Al1 N2 P1 (P4̄m2, No. 115), at the lattice parameters of AlBN₂ | PBEsol | mean nearest-neighbour distance: 1.702 Å | mean P-site bond distance (CN = 4): 1.683 Å
wurtzite boron phosphide, biaxially strained by +2.4% in the (112̄0) plane, cell otherwise fixed | PBEsol | mean nearest-neighbour distance: 1.973 Å | minimum first-shell distance around B: 1.973 Å | first-shell B bond distance (max.): 2.018 Å
AlB2-type scandium diboride (P6/mmm, No. 191), shear strain of +3% between the [112̄0] and [0001] directions | PBEsol | mean nearest-neighbour distance: 2.029 Å | minimum first-shell distance around B: 1.805 Å | first-shell B bond distance (max.): 1.806 Å
Ag1 Al3 Co1 Pt1 (P4mm, No. 99), at the lattice parameters of CoPtNiAl₃ | PBEsol | mean nearest-neighbour distance: 2.487 Å | mean Ag-site bond distance (CN = 8): 2.647 Å
zinc-blende aluminum phosphide (F4̄3m, No. 216), shear strain of +3.6% between the [110] and [001] directions | PBEsol | mean nearest-neighbour distance: 2.354 Å | minimum first-shell distance around P: 2.354 Å | first-shell P bond distance (max.): 2.384 Å
Al1 C1 Mo2 (P6̄m2, No. 187), at the lattice parameters of Mo₂CSi | PBEsol | mean nearest-neighbour distance: 2.256 Å | mean Al-site bond distance (CN = 6): 2.590 Å
B2 Ga1 N2 P1 (P3m1, No. 156), at the lattice parameters of AlB₂N₂P | r²SCAN | mean nearest-neighbour distance: 1.646 Å | mean Ga-site bond distance (CN = 3): 1.892 Å
rhombohedral antimony, biaxially strained by +2% in the (101̄0) plane, cell otherwise fixed | PBEsol | mean nearest-neighbour distance: 2.929 Å | minimum first-shell distance around Sb: 2.929 Å | first-shell Sb bond distance (max.): 3.391 Å
hexagonal diamond silicon (P6₃/mmc, No. 194), biaxially strained by +3% in the (101̄0) plane, cell otherwise fixed | r²SCAN | mean nearest-neighbour distance: 2.377 Å | minimum first-shell distance around Si: 2.377 Å | first-shell Si bond distance (max.): 2.433 Å
Au3Pb (Pm-3m), on the lattice of Pd3Pb | PBEsol | mean nearest-neighbour distance: 2.854 Å | mean Au-site bond distance (CN = 12): 2.854 Å
lanthanum monotelluride (Fm3̄m, No. 225), at the lattice parameters of InTe | PBEsol | mean nearest-neighbour distance: 3.079 Å | mean La-site bond distance (CN = 6): 3.079 Å
Cu1 Ru1 W2 (I4/mmm, No. 139), at the lattice parameters of Ta₂RuCu | PBEsol | mean nearest-neighbour distance: 2.745 Å | mean W-site bond distance (CN = 12): 2.767 Å
LiPd2Sn (Fm-3m), on the lattice of ScPd2Sn | PBEsol | mean nearest-neighbour distance: 2.812 Å | mean Li-site bond distance (CN = 8): 2.812 Å
scheelite-type silver perrhenate, at the lattice parameters of NaReO₄ | r²SCAN (remark: doubtful) | mean nearest-neighbour distance: 1.875 Å
Al2BAs3 (P3m1), +3.6% shear strain between [1-100] and [0001] | PBEsol | mean nearest-neighbour distance: 2.264 Å | minimum first-shell distance around Al: 2.385 Å | first-shell Al bond distance (max.): 2.467 Å
Ca1 Zn5 (P6/mmm, No. 191), at the lattice parameters of YZn₅ | PBEsol | mean nearest-neighbour distance: 2.632 Å | mean Ca-site bond distance (CN = 18): 3.224 Å